Calculations on Zn(Ta) in baddeleyite-type TaNO (1 out of 8) with GGA-PBEsol yield a net spin moment of the cell of 1 μB and a largest spin moment on one atom of 0.240 μB. Calculations on V(Al)^{×} (site 3 of 4) in GaAl7N8 in Fmm2, orthorhombic (simulation box of 48 atoms) with GGA-PBEsol (remark: doubtful: the moment doesn't fit the electron count, so bands are partly filled on this k-mesh) yield a net spin moment of the cell of 0.590 μB and a largest spin moment on one atom of 0.056 μB.